Simulation summary

DFT (r2SCAN) gives rhombohedral C3 Ta1 W3 (R3m, No. 160) (ISPIN = 1) a calculated band gap E_g of 0.00 eV. hybrid DFT (HSE06) gives Ba4Sn3O10 (I4/mmm) a calculated band gap E_g of 3.13 eV.